DFT results

DFT (r2SCAN) predicts that Pd2MnAl (space group P4/mmm) has a wavelength (dip in reflectance) of 600 nm and a reflectance (dip in reflectance) of 46 %.

DFT (r2SCAN) predicts that Sm2Zn17 (space group P63/mmc) has a resistivity times mean free path along worst axis of 22.7 ×10⁻¹⁶ Ω m².

r²SCAN + SOC predicts that trigonal CsMnInCl6 (space group No. 149) has a magnetic anisotropy constant of 0.0085 MJ/m³, a magnetic anisotropy energy of 0.015 meV per magnetic atom and a spin magnetisation of 0.20 T.

r²SCAN+rVV10 predicts that C16H14IN5 (space group P21) has a distance to the next valence band of 0.00 eV.